Calculated properties

the gas-phase reaction Al(hfac)Cl2 → Al(hfac)Cl + Cl, hfac: hexafluoroacetylacetonate | a collision-limit estimate on ωB97M(2)//PBE0-D3(BJ) with Lindemann falloff (remark: not checked against measurements) | log10 of the upper limit to the rate constant in s⁻¹ at 300 °C in 100 Pa of N$_{2}$ -23.3
gas-phase reaction TaI4 → TaI3 + I | a collision-limit estimate on CCSD(T)//PBE0-D3(BJ) with Lindemann falloff (remark: not checked against measurements) | log10 of the upper limit to the rate constant in s⁻¹ at 300 °C in 100 Pa of N$_{2}$ -11.3
gas-phase reaction WOI → WI + O | a collision-limit estimate on ωB97M(2)//PBE0-D3(BJ) with Lindemann falloff (remark: not checked against measurements) | log10 of the upper limit to the rate constant in s⁻¹ at 300 °C in 100 Pa of N$_{2}$ -57.0
gas-phase reaction CH2CHCHO → CH2CH + HCO | a collision-limit estimate on ωB97M(2)//PBE0-D3(BJ) with Lindemann falloff (remark: not checked against measurements) | log10 of the upper limit to the rate constant in s⁻¹ at 300 °C in 100 Pa of N$_{2}$ -18.6
gas-phase reaction MoO2F → MoOF + O | a collision-limit estimate on ωB97M(2)//PBE0-D3(BJ) with Lindemann falloff (remark: not checked against measurements) | log10 of the upper limit to the rate constant in s⁻¹ at 300 °C in 100 Pa of N$_{2}$ -42.6
gas-phase reaction Ru(CH3)Cp(CO)2 → Ru(CH3)Cp(CO) + CO | a collision-limit estimate on PBE0-D3(BJ) with Lindemann falloff (remark: not checked against measurements) | log10 of the upper limit to the rate constant in s⁻¹ at 300 °C in 100 Pa of N$_{2}$ -1.6
gas-phase reaction Al(CH3CH(CH2)CH3)2Br → Al(CH3CH(CH2)CH3)Br + CH3CH(CH2)CH3 | a collision-limit estimate on CCSD(T)//PBE0-D3(BJ) with Lindemann falloff (remark: not checked against measurements) | log10 of the upper limit to the rate constant in s⁻¹ at 300 °C in 100 Pa of N$_{2}$ -9.2
gas-phase reaction tmeda → 2 CH3N(CH2)CH3, tmeda: tetramethylethylenediamine | a collision-limit estimate on r2SCAN-D4//PBE0-D3(BJ) with Lindemann falloff (remark: not checked against measurements) | log10 of the upper limit to the rate constant in s⁻¹ at 300 °C in 100 Pa of N$_{2}$ -3.1
gas-phase reaction Al(CH3CH(CH2)CH3)2(acac) → Al(CH3CH(CH2)CH3)(CH3CHCH2)(acac) + CH3, acac: acetylacetonate | a collision-limit estimate on ωB97M-V//PBE0-D3(BJ) with Lindemann falloff (remark: not checked against measurements) | log10 of the upper limit to the rate constant in s⁻¹ at 300 °C in 100 Pa of N$_{2}$ -11.5
the gas-phase reaction Rh(EtCp)(cod) → Rh(cod) + EtCp, cod: 1,5-cyclooctadiene | a collision-limit estimate on CCSD(T)//PBE0-D3(BJ) with Lindemann falloff (remark: not checked against measurements) | log10 of the upper limit to the rate constant in s⁻¹ at 300 °C in 100 Pa of N$_{2}$ -16.7
gas-phase reaction MeCpH → MeCp + H, MeCpH: 1-methylcyclopentadiene | a collision-limit estimate on ωB97M(2)//PBE0-D3(BJ) with Lindemann falloff (remark: not checked against measurements) | log10 of the upper limit to the rate constant in s⁻¹ at 300 °C in 100 Pa of N$_{2}$ -13.8
gas-phase reaction NCCHO → HCO + CN | a collision-limit estimate on PBE0-D3(BJ) with Lindemann falloff (remark: not checked against measurements) | log10 of the upper limit to the rate constant in s⁻¹ at 300 °C in 100 Pa of N$_{2}$ -26.0
gas-phase reaction Al(acac)Cl2 → Al(CH3)Cl2 + CH3C(O)CHCO, acac: acetylacetonate | transition-state theory on PBE0-D3(BJ) with Lindemann falloff (remark: the same calculation in ωB97M-V missed its lab check on main-group rates; the saddle lies below the separated products; a bond opens before this saddle, over an unknown barrier) | log10 of the upper limit to the rate constant in s⁻¹ at 300 °C in 100 Pa of N$_{2}$ -12.0
gas-phase reaction Al(N(CH3)2)2Br → Al(N(CH3)2)Br + N(CH3)2 | a collision-limit estimate on ωB97M(2)//PBE0-D3(BJ) with Lindemann falloff (remark: not checked against measurements) | log10 of the upper limit to the rate constant in s⁻¹ at 300 °C in 100 Pa of N$_{2}$ -14.8
the gas-phase reaction Al(CH3CH(CH2)CH3)I2 → Al(CH3CHCH2)I2 + CH3 | a collision-limit estimate on PBE0-D3(BJ) with Lindemann falloff (remark: not checked against measurements) | log10 of the upper limit to the rate constant in s⁻¹ at 300 °C in 100 Pa of N$_{2}$ -9.4
the gas-phase reaction Mo(N(CH3)2)4 → Mo(N(CH3)2)3(CH3N) + CH3 | a collision-limit estimate on r2SCAN-D4//PBE0-D3(BJ) with Lindemann falloff (remark: not checked against measurements) | log10 of the upper limit to the rate constant in s⁻¹ at 300 °C in 100 Pa of N$_{2}$ 6.6
gas-phase reaction ZnCl2 → ZnCl + Cl | a collision-limit estimate on ωB97M(2)//PBE0-D3(BJ) with Lindemann falloff (remark: not checked against measurements) | log10 of the upper limit to the rate constant in s⁻¹ at 300 °C in 100 Pa of N$_{2}$ -27.4
the gas-phase reaction Rh(C2H4)2Cp → Rh(C2H4)2 + Cp | a collision-limit estimate on ωB97M-V//PBE0-D3(BJ) with Lindemann falloff (remark: not checked against measurements; unsure, as CCSD(T) disagrees) | log10 of the upper limit to the rate constant in s⁻¹ at 300 °C in 100 Pa of N$_{2}$ -9.9
gas-phase reaction TaCl3 → TaCl2 + Cl | a collision-limit estimate on r2SCAN-D4//PBE0-D3(BJ) with Lindemann falloff (remark: not checked against measurements; a ground state's spin is unsure; the products need a change of spin) | log10 of the upper limit to the rate constant in s⁻¹ at 300 °C in 100 Pa of N$_{2}$ -28.5
gas-phase reaction Ni(acac)2 → Ni(acac)(CH3) + CH3C(O)CHCO, acac: acetylacetonate | transition-state theory on PBE0-D3(BJ) with Lindemann falloff (remark: the same calculation in ωB97M-V missed its lab check on main-group rates; the saddle lies below the separated products; a ground state's spin is unsure; a bond opens before this saddle, over an unknown barrier; the products need a change of spin) | log10 of the upper limit to the rate constant in s⁻¹ at 300 °C in 100 Pa of N$_{2}$ -5.3
the gas-phase reaction Al(acac)(CH3)2 → Al(acac)(CH3) + CH3, acac: acetylacetonate | a collision-limit estimate on r2SCAN-D4//PBE0-D3(BJ) with Lindemann falloff (remark: not checked against measurements) | log10 of the upper limit to the rate constant in s⁻¹ at 300 °C in 100 Pa of N$_{2}$ -9.7
gas-phase reaction CH2CCH2 → CH2CCH + H | a collision-limit estimate on CCSD(T)//PBE0-D3(BJ) with Lindemann falloff (remark: not checked against measurements) | log10 of the upper limit to the rate constant in s⁻¹ at 300 °C in 100 Pa of N$_{2}$ -18.0
gas-phase reaction Zn(C2H5)Cl → ZnCl + C2H5 | a collision-limit estimate on CCSD(T)//PBE0-D3(BJ) with Lindemann falloff (remark: not checked against measurements) | log10 of the upper limit to the rate constant in s⁻¹ at 300 °C in 100 Pa of N$_{2}$ -9.6
gas-phase reaction CH3N(CH3)CH2CHCH2 → N(CH3)2 + CH2CHCH2 | a collision-limit estimate on r2SCAN-D4//PBE0-D3(BJ) with Lindemann falloff (remark: not checked against measurements) | log10 of the upper limit to the rate constant in s⁻¹ at 300 °C in 100 Pa of N$_{2}$ -0.7
gas-phase reaction Al(C2H5)2(dmap) → Al(C2H5)2 + dmap, dmap: 1-dimethylamino-2-propoxide | a collision-limit estimate on ωB97M-V//PBE0-D3(BJ) with Lindemann falloff (remark: not checked against measurements) | log10 of the upper limit to the rate constant in s⁻¹ at 300 °C in 100 Pa of N$_{2}$ -31.5
gas-phase reaction Al(CH3O)Cl2 → AlCl2 + CH3O | a collision-limit estimate on CCSD(T)//PBE0-D3(BJ) with Lindemann falloff (remark: not checked against measurements) | log10 of the upper limit to the rate constant in s⁻¹ at 300 °C in 100 Pa of N$_{2}$ -25.0
gas-phase reaction WOF4 → WF4 + O | a collision-limit estimate on PBE0-D3(BJ) with Lindemann falloff (remark: not checked against measurements; the products need a change of spin) | log10 of the upper limit to the rate constant in s⁻¹ at 300 °C in 100 Pa of N$_{2}$ -44.8
gas-phase reaction ScBr3 → ScBr2 + Br | a collision-limit estimate on ωB97M(2)//PBE0-D3(BJ) with Lindemann falloff (remark: not checked against measurements) | log10 of the upper limit to the rate constant in s⁻¹ at 300 °C in 100 Pa of N$_{2}$ -24.8
gas-phase reaction TaBr5 → TaBr4 + Br | a collision-limit estimate on ωB97M(2)//PBE0-D3(BJ) with Lindemann falloff (remark: not checked against measurements) | log10 of the upper limit to the rate constant in s⁻¹ at 300 °C in 100 Pa of N$_{2}$ -8.0
gas-phase reaction Si2Cl6 → 2 SiCl3 | a collision-limit estimate on ωB97M(2)//PBE0-D3(BJ) with Lindemann falloff (remark: not checked against measurements) | log10 of the upper limit to the rate constant in s⁻¹ at 300 °C in 100 Pa of N$_{2}$ -9.8
gas-phase reaction cod → cyclo[CCH2CH2CHCHCH2CH2CH] + H, cod: 1,5-cyclooctadiene | a collision-limit estimate on ωB97M(2)//PBE0-D3(BJ) with Lindemann falloff (remark: not checked against measurements) | log10 of the upper limit to the rate constant in s⁻¹ at 300 °C in 100 Pa of N$_{2}$ -22.6
the gas-phase reaction Si2H6 → 2 SiH3 | a collision-limit estimate on ωB97M(2)//PBE0-D3(BJ) with Lindemann falloff (remark: not checked against measurements) | log10 of the upper limit to the rate constant in s⁻¹ at 300 °C in 100 Pa of N$_{2}$ -11.5